formula, space group, system, theory, remark, result
Ir, Fm-3m, "cleavage through a sheet of Fe on Ir sites in the (111) plane, 3.91 Fe per nm² or 1 per 4 primitive cells of the plane, neutral cell, cut between atomic planes 2.22 Å apart", RPBE on rescaled r²SCAN geometries, not checked against measurements, relaxed work of separation W_sep (both surfaces combined) 4.21 J/m²
gold, Fm-3m, "(110) cleavage, cleaved between atomic layers spaced 1.46 Å apart", r²SCAN, not checked against measurements, "relaxed W_sep (1×1 cell, total for the two surfaces) 2.18 J/m²; ideal work of separation W_sep to create two unrelaxed surfaces 2.31 J/m²; ideal cleavage strength (rigid separation) 13.8 GPa; critical opening δc at peak cohesive stress 0.6 Å; rigid W_sep per broken bond 0.29 eV"
Cu, Fm-3m, "cleavage through a sheet of Al on Cu sites in the (111) plane, 2.01 Al per nm² or 1 per 9 primitive cells of the plane, neutral cell, cut between atomic planes 2.06 Å apart", r²SCAN, not checked against measurements, relaxed work of separation W_sep (both surfaces combined) 3.08 J/m²
zirconium trialuminide, I4/mmm, "(001) cleavage, D0₂₃, asymmetric Al termination with 1 and 2 Al per surface cell on the two faces, cut spacing 2.14 Å", r²SCAN+rVV10 on r²SCAN geometries, not checked against measurements; r2SCAN probably overstates the clean faces' magnetism, "relaxed W_sep (1×1 cell, total for the two surfaces) 3.73 J/m²; ideal work of separation W_sep to create two unrelaxed surfaces 3.80 J/m²; maximum traction under rigid separation (estimated at the r2SCAN peak-traction opening) 21.8 GPa"
ZrO2, P42/nmc, "cleavage on the (101) plane, tetragonal structure, cut between atomic planes 1.17 Å apart, with O outermost on both sides, reconstructed in a cell of 3.60 × 12.70 Å", PBEsol on rescaled r²SCAN geometries, not checked against measurements, "relaxed cleavage energy (sum over both faces, most stable structure found in r2SCAN) 2.31 J/m²"
rhodium, Fm-3m, "decohesion at a (111) layer of niobium atoms substituting for rhodium, niobium sheet concentration 4.0/nm², equivalent to 1 in every 4 primitive planar cells, neutral supercell, split at an interlayer distance of 2.19 Å", r²SCAN, not checked against measurements; r2SCAN probably overstates the clean faces' magnetism, relaxed work of separation W_sep (both surfaces combined) 4.76 J/m²
germanium, Fd-3m, "(100) cleavage, cleaved between atomic layers spaced 1.42 Å apart", r²SCAN, not checked against measurements, "relaxed W_sep (1×1 cell, total for the two surfaces) 3.22 J/m²; ideal work of separation W_sep to create two unrelaxed surfaces 3.44 J/m²; ideal cleavage strength (rigid separation) 24.3 GPa; critical opening δc at peak cohesive stress 0.6 Å; rigid W_sep per broken bond 1.73 eV"
Pd2Al3, P-3m1, "(11-20) cleavage, D5₁₃, cleaved between planes 2.11 Å apart, Pd and Al outermost on both faces", r²SCAN, not checked against measurements, "relaxed W_sep (1×1 cell, total for the two surfaces) 3.02 J/m²; ideal work of separation W_sep to create two unrelaxed surfaces 3.11 J/m²; ideal cleavage strength (rigid separation) 20.6 GPa; critical opening δc at peak cohesive stress 0.6 Å; rigid W_sep per broken bond 0.46 eV"
titanium diboride, P6/mmm, "(11-20) cleavage, structure type AlB2, layer spacing d = 1.51 Å at the cleavage plane, two Ti–B-terminated surfaces", PBEsol on rescaled r²SCAN geometries, not checked against measurements, "relaxed W_sep (1×1 cell, total for the two surfaces) 8.92 J/m²; ideal work of separation W_sep to create two unrelaxed surfaces 9.01 J/m²; maximum traction under rigid separation (estimated at the r2SCAN peak-traction opening) 70.7 GPa"
beryllium selenide, F-43m, "(111) cleavage, cleaved between atomic layers 2.24 Å apart, one surface Be-terminated and the other Se-terminated", r²SCAN+rVV10 on r²SCAN geometries, not checked against measurements; may depend on the slab's thickness, "relaxed W_sep (1×1 cell, total for the two surfaces) 3.76 J/m²; ideal work of separation W_sep to create two unrelaxed surfaces 4.00 J/m²"
lithium fluoride, Fm-3m, "(211) cleavage, stepped cut, 5.64 × 6.91 Å cell", r²SCAN+rVV10 on r²SCAN geometries, "not checked against measurements; the clean faces are a reconstruction, which may need heat to form", "relaxed cleavage energy (sum over both faces, most stable structure found in r2SCAN) 1.987 J/m²"
CuBe, Pm-3m, "(211) cleavage, separated between two adjacent mixed Cu–Be layers, originally 1.09 Å apart", r²SCAN, not checked against measurements, "relaxed W_sep (1×1 cell, total for the two surfaces) 4.33 J/m²; ideal work of separation W_sep to create two unrelaxed surfaces 4.73 J/m²; ideal cleavage strength (rigid separation) 29.1 GPa; critical opening δc at peak cohesive stress 0.6 Å; rigid W_sep per broken bond 0.32 eV"
alumina, R-3c, "(10-14) cleavage, corundum-type structure, a cut that shares one atomic plane's atoms between the two sides, with O outermost on both sides", r²SCAN+rVV10 on r²SCAN geometries, not checked against measurements, "relaxed W_sep (1×1 cell, total for the two surfaces) 5.25 J/m²"
CuZn, Pm-3m, "(100) cleavage, cleaved between atomic layers 1.46 Å apart, one surface Zn-terminated and the other Cu-terminated", r²SCAN+rVV10 on r²SCAN geometries, not checked against measurements, "relaxed W_sep (1×1 cell, total for the two surfaces) 3.74 J/m²; ideal work of separation W_sep to create two unrelaxed surfaces 3.83 J/m²; maximum traction under rigid separation (estimated at the r2SCAN peak-traction opening) 20.1 GPa"
silica, P42/mnm, "(001) cleavage, rutile-type, stepped cut, in-plane cell a = 5.92 Å, b = 5.92 Å", HSE06 on r²SCAN geometries, not checked against measurements; may depend on the slab's thickness, "relaxed cleavage energy (sum over both faces, most stable structure found in r2SCAN) 4.11 J/m²"
barium fluoride, Fm-3m, "(211) cleavage, CaF2 prototype, layer spacing at the cut 1.26 Å, each side ending in a mixed Ba/F plane", PBEsol on rescaled r²SCAN geometries, "not checked against measurements; the clean faces are a reconstruction, which may need heat to form", "relaxed W_sep (1×1 cell, total for the two surfaces) 0.951 J/m²"